First-principles data

At the r2SCAN+rVV10 level, C8 Mo1 Si7 (space group R3m, no. 160) (at a pressure of 4 GPa) shows a density of states within about 0.4 eV of the Fermi level of 0.131 states/eV per atom.